First-principles data

Q: What does SevenNet-l3i5 (machine-learned potential) give for ScAlN2 in P4/mmm (+1.2% biaxial strain in the (100) plane)?
A: The volume is 10.4 Å³ per atom.